Calculated properties

## zinc-blende GaP (No. 216), H-Mg pair (Hᵢ–Mg_Ga), charge 0
r2SCAN meta-GGA results
remark: such values missed their lab check, which had only other elements; one k-point can split like atoms by about 0.3 eV
initial-state Ga 2p binding-energy shift from the perfect crystal (mean over 3 atoms 4.1 Å from the defect's centre): -0.08 eV
initial-state P 2p binding-energy shift from the perfect crystal (mean over 2 atoms 4.2 Å from the defect's centre): 0.06 eV
initial-state Ga 2p binding-energy shift from the perfect crystal (mean over 2 atoms 4.3 Å from the defect's centre): -0.07 eV
initial-state P 2p binding-energy shift from the perfect crystal (one atom 5.7 Å from the defect's centre): 0.09 eV